Within DFT-HSE06, As on Si's site next to N on O's site in alpha-quartz SiO2 in P3221 (charge -1, spin 1/2, about C1 symmetry, nucleus: O with 1 Si at 1.61 Å and 1 As at 1.80 Å, 1.8 Å from the atom with the most spin) (remark: this charge is never the stable one) is found to have a smallest-magnitude principal value of the ¹⁷O hyperfine tensor of -51.3 MHz, a ¹⁷O principal hyperfine coupling constant (middle by magnitude) of -51.7 MHz, a largest-magnitude principal value of the ¹⁷O hyperfine tensor of -64.5 MHz and a core contribution to the ¹⁷O Fermi contact term of 2.07 MHz.
Within DFT-HSE06, interstitial C in monoclinic HfO₂ (charge -1, spin 1/2, about C1 symmetry, nucleus: O with 4 Hf at 2.15 to 2.27 Å, 2.68 Å from the atom with the most spin) (remark: this charge is never the stable one) is found to have a smallest-magnitude principal value of the ¹⁷O hyperfine tensor of -20.4 MHz, a ¹⁷O principal hyperfine coupling constant (middle by magnitude) of -20.4 MHz, a largest-magnitude principal value of the ¹⁷O hyperfine tensor of -41.1 MHz and a core contribution to the ¹⁷O Fermi contact term of 5.26 MHz.